DFT results

ordered HfNiGe<sub>0.5</sub>Si<sub>1.5</sub> (#6) by DFT-PBE => D(E) averaged from about 0.2 eV below to about 0.2 eV above E<sub>F</sub> 0.545 states/eV per atom
Er-Co-Sn compound Er<sub>2</sub>CoSn<sub>2</sub> (#12) by DFT-PBE => E<sub>f</sub> -0.57 eV per atom